Computed values

Co₃RhAl₄ (Im3̄m, No. 229) was studied in rSCAN, where its near-Fermi-level density of states (DOS, window half-width ≈ 0.4 eV) equals 0.372 states/eV per atom.
B2 nickel monoaluminide (Pm3̄m, No. 221) was studied in DFT-PBEsol, where its near-Fermi-level density of states (DOS, window half-width ≈ 0.4 eV) equals 0.410 states/eV per atom.
W substituting for Zr in B33 ZrNi (Cmcm) (1 in 12) was studied in DFT-PBE, where its near-Fermi-level density of states (DOS, window half-width ≈ 0.4 eV) equals 0.899 states/eV per atom.
Within DFT-PBEsol, ordered Ta₀.₅Nb₀.₅Co₃ (P4/mmm, No. 123) is found to have a near-Fermi-level density of states (DOS, window half-width ≈ 0.4 eV) of 1.062 states/eV per atom.